Calculations on Rb10Cu2Cd3Sn3Sb2 in Cmcm, #63 with r²SCAN yield a total magnetic moment per atom of 0.00 Bohr magnetons per atom.
With r2SCAN+D4, we obtain for hafnium monochloride in P4/nmm, #129 a total magnetic moment per atom of 0.00 Bohr magnetons per atom.